Simulation summary

According to r2SCAN+U+rVV10, Co₃TeI₇ [P1] has a volume of 37.0 Å³/atom.